Calculated properties

At the r2SCAN level, trigonal CoAgRb₂Cl₆(101̄0) surface [P3̄m1, No. 164] (11.8 Å thick) shows a surface formation energy of 0.13 J m⁻².

At the SevenNet-l3i5+D3(BJ) (machine-learned potential) level, monoclinic AgCuLi₁₀O₈ [C2/m, No. 12] shows a heat of formation of -1.59 eV atom⁻¹.

At the r2SCAN+rVV10+SOC level, the Zr_Cu⁰ defect in tetragonal CuZr₂As₄ [P4̄m2, No. 115] (28-atom simulation cell) shows a DOS within ~0.4 eV of EF of 0.299 states/eV per atom.

At the HSE06+D3 level, a sheet of Hf3TiS4Se4 [Pm] (1 layer) shows a mean nearest-neighbour distance of 2.532 Å, a thickness excluding van der Waals radii of 3.313 Å, a lattice parameter a of 3.633 Å and a b-axis length of 12.55 Å.

At the PET-MAD-S 1.6 (machine-learned potential) level, cubic PtMoVTi [F4̄3m, No. 216] shows a longitudinal wave speed cL in a polycrystal of 5.247 km/s, a S-wave velocity of the polycrystalline material of 2.612 km/s and a Debye temperature (elastic) of 355.9 K.

At the PBEsol level, the Ag_Zn defect in triclinic ZnN₆ [P1, No. 1] (site fraction 1/4) (remark: doubtful: it relaxed to a cell whose proportions differ from the given one's by over 8%) shows a net spin magnetic moment per cell of 1 Bohr magnetons and a largest local magnetic moment (spin contribution) of 0.288 Bohr magnetons.

At the r2SCAN level, rhombohedral Pt₃Mg₄ [R3̄m, No. 166] shows a heat of formation of -0.80 eV atom⁻¹.

At the LDA level, trigonal TlBaAs(112̄0) surface [P3m1, No. 156] (6.9 Å thick) shows an IP of 3.62 eV.

According to HSE06, tetragonal GaZnIr₂ [P4/mmm, No. 123] (remark: doubtful: it includes the strain energy of another functional's geometry) has a heat of formation of -0.50 eV atom⁻¹.

At the HSE03 level, the v_Se⁰ defect (site 4 of 4) in monoclinic Cr₅KSe₈ [C2/m, No. 12] (28-atom simulation cell) shows a calculated largest gap near EF of 0.346 eV, a calculated energy gap between occupied and unoccupied states of 0.346 eV, a net spin magnetic moment per cell of 32 Bohr magnetons and a largest local magnetic moment (spin contribution) of 3.611 Bohr magnetons.

At the PET-OMat-S (machine-learned potential) level, tetragonal Zn₈Ta [I4/mmm, No. 139] shows a polycrystalline shear modulus in the Voigt-Reuss-Hill approximation of 21.69 GPa, a Young's modulus (Voigt–Reuss–Hill average) of 60.16 GPa, a c11 of 134.6 GPa, a c12 of 64.24 GPa, a c13 of 66.84 GPa and a c33 of 131.1 GPa.

According to PBEsol, the Co_Cr defect in trigonal CrHf₂N₃ [P3̄m1, No. 164] (site fraction 1/8) has a ΔE_sub of 1.31 eV.

According to r2SCAN+rVV10, trigonal In₄PAsSb₂(112̄0) surface [P3m1, No. 156] (4.4 Å thick) has an IP of 5.43 eV.

According to mBEEF, the Bᵢ⁰ defect in V-phase AlSc₂Si₂ (30-atom supercell, elemental reference states) (remark: doubtful: it includes the strain energy of another functional's geometry) has a formation enthalpy of 1.07 eV.

According to SevenNet-0 (machine-learned potential), monoclinic FeCa₂N₂(001) surface [C2/m, No. 12] (11.2 Å thick) (remark: not the ground state) has a surface formation energy of 0.70 J m⁻².

At the HSE06 level, the (11-20) surface of CsKZn2As2 [P-3m1] (10.5 Å film) shows a surface formation energy of 0.38 J m⁻².